Calculated properties

Task: estimate the DFT (PBEsol) result for an indium atom occupying a tin lattice site (site 2 of 2) in rhombohedral Mg1 O6 Sn2 Zn1 in R3, no. 146 (1 in 8) (remark: doubtful: it includes the strain energy of another functional's geometry).
Answer: substitution energy 2.04 eV

Q: What does DFT (r2SCAN) give for Pb2Bi2Fe2ZrTiO12 in C2 (remark: not the ground state)?
A: The calculated electronic band gap is 1.58 eV.

Q: What does EAM (force field) give for Ti2CuAl in Cmmm?
A: The bulk modulus B is 102 GPa.

Q: What does DFT (r2SCAN) give for orthorhombic Mo1 Si6 Ta1 W1 (100) in Fmm2, no. 42 (9.1 Å film)?
A: The electron work function is 4.17 eV.